First-principles data

When the reaction HfCp(NMe2)3 → C11H22HfN3* + H* (by C-H scission; HfCp(NMe2)3 = (cyclopentadienyl)tris(dimethylamido)hafnium) at a full inhibitor layer of iodoethane (bound by EtI → C2H4* + I* + ½ H2; 2.5 per nm²) on bare ruthenium(0001) (cell footprint 1.57 nm²) is calculated with r2SCAN+rVV10 (remark: an unconfirmed saddle), the Bader partial charge on the reacting Ru atom in the transition-state structure is 0.04 e, the Bader partial charge on the reacting C atom in the transition-state structure is 0.66 e and the Bader partial charge on the reacting H atom in the transition-state structure is -0.23 e.